First-principles data

rVV10 run on Hf4In2BN (space group P-3m1), boron-site selenium (Se_B), substitution level 1/4 finished: near-Fermi-level density of states (DOS, window half-width ≈ 0.4 eV) = 0.378 states/eV per atom
r2SCAN+D3(BJ) run on tantalum niobium tungsten sulfide (TaNb2WS8) (space group R3m), sulfur-site chlorine (Cl_S) (site 5 of 8), substitution level 1/24 finished: near-Fermi-level density of states (DOS, window half-width ≈ 0.4 eV) = 0.487 states/eV per atom
TM run on ordered Mg0.4Cd0.6Te (100) surface (space group Imm2), 6.9 Å thick film finished: ionisation energy = 5.5 eV
r2SCAN-L run on niobium chromium nitride (NbCrN) (space group P4/nmm), niobium-site antimony (Sb_Nb), substitution level 1/8 finished: energy of substitution = 5.6 eV
GGA-PBEsol run on tantalum niobium oxide (TaNbO5) (space group C2), neutral tantalum-on-niobium antisite defect (Ta_Nb), 28 atoms per supercell finished: calculated widest DOS gap near the Fermi level EF = 2.888 eV, calculated energy of the lowest unoccupied state relative to the highest occupied state = 2.888 eV
r²SCAN run on VSnS3Te (space group P3m1), neutral vanadium vacancy (Vac_V), 24 atoms per supercell, pure elements as reference (remark: doubtful: it includes the strain energy of another functional's geometry) finished: energy of formation = 3.0 eV
r²SCAN run on cesium tin sulfide (CsSnS3) (space group P-1), (110) surface plane, 7.2 Å thick film finished: ionisation energy = 5.2 eV
GGA-PBEsol run on Ag2HgGeS2Te2 (space group Fmm2) finished: lattice constant a = 8.307 angstrom, b = 8.676 angstrom, length of lattice vector c = 11.84 angstrom
v2-sregTM run on Sr-Ag compound Sr2Ag (space group I4/mcm) finished: near-Fermi-level density of states (DOS, window half-width ≈ 0.2 eV) = 0.869 states/eV per atom
PBEsol+DMFT run on Sc3CoCu2 (space group Cmmm), (010) surface, 13.4 Å film finished: largest local d moment surviving at long times in the paramagnet = 0.195 μ_B, maximum instantaneous local moment of a d shell = 1.446 μ_B, quasiparticle mass enhancement = 1.118
r²SCAN run on Sc3Sn (space group Pm-3m), (111) surface, 10.3 Å film finished: near-Fermi-level density of states (DOS, window half-width ≈ 0.2 eV) = 1.748 states/eV per atom
HSE run on Ca3N2 (space group R-3c), Ag substituting for Ca, 1 in 18 finished: calculated widest DOS gap near the Fermi level EF = 1.220 eV, calculated energy of the lowest unoccupied state relative to the highest occupied state = 0.000 eV, net magnetic moment of the simulation cell (spin only) = 1 μ_B, maximum site-projected spin moment = 0.271 μ_B [lab value: undoped Ca3N2 (α, anti-bixbyite, Ia-3): band gap = 1.55 eV]
GGA-PBEsol run on rhodium sulfide (Rh3S8) (space group R-3), sulfur-site selenium (Se_S) (4-fold site), substitution level 1/24 finished: energy of substitution = 0.3 eV
r2SCAN-L run on TaNbSn (space group I4mm) finished: near-Fermi-level density of states (DOS, window half-width ≈ 0.2 eV) = 0.450 states/eV per atom, mean Fermi velocity ⟨vF⟩ = 4.507 10⁵ m/s
r²SCAN run on calcium lanthanum aluminum silicide (CaLaAl2Si2) (space group P-3m1), calcium-site hafnium (Hf_Ca), substitution level 1/4 finished: lattice constant a = 4.190 angstrom, length of lattice vector c = 8.587 angstrom, doped-site bond distance d_avg, averaged over the 12 nearest neighbours = 3.124 angstrom, atomic volume change ΔΩ/Ω0 = -4.252 %
GGA-PBEsol run on cobalt indium selenide (Co4InSe8) (space group F-43m), neutral selenium vacancy (V_Se) (4-fold site), 26 atoms per supercell, pure elements as reference finished: energy of formation = 1.3 eV
HSE run on ordered Sn0.25Si0.75O2 (space group P3m1) finished: direction-averaged hole mass mh (harmonic mean) = 2.131 m_0
r²SCAN run on Zr-Ni-Cu-Al compound ZrNiCuAl (space group P-3m1), aluminum-site cadmium (Cd_Al) (next to 6 Ni), substitution level 1/8 finished: near-Fermi-level density of states (DOS, window half-width ≈ 0.4 eV) = 0.531 states/eV per atom
HSE run on magnesium rhodium carbide (Mg2Rh6C) (space group Fm-3m), (111) surface plane, 13.6 Å thick film (remark: doubtful: it includes the strain energy of another functional's geometry) finished: surface energy σ = 1.9 J/m²
GGA-PBEsol run on Sr2Zn3As2O2 (100) surface (space group I4/mmm), 6.1 Å thick film finished: ionisation energy = 3.9 eV
rev-vdW-DF2 run on Ir-Pd-Zn-Sn compound IrPdZnSn (space group I-4m2), neutral zinc-on-iridium antisite defect (Zn_Ir), 32 atoms per supercell finished: near-Fermi-level density of states (DOS, window half-width ≈ 0.4 eV) = 0.431 states/eV per atom
vdW-DF-cx run on magnesium iridium phosphide (MgIrP) (space group Pnma), magnesium-site aluminum (Al_Mg), substitution level 1/8 finished: near-Fermi-level density of states (DOS, window half-width ≈ 0.4 eV) = 0.331 states/eV per atom
MS1 run on chromic iodide (space group P-31m), neutral chromium vacancy (V_Cr), 24-atom simulation cell, Cr-rich chemical potentials (remark: doubtful: it includes the strain energy of another functional's geometry) finished: energy of formation = 4.3 eV
HSE run on PtPd5GeSi2 (010) surface (space group Amm2), 16.7 Å thick film finished: calculated band-gap energy = 0.0 eV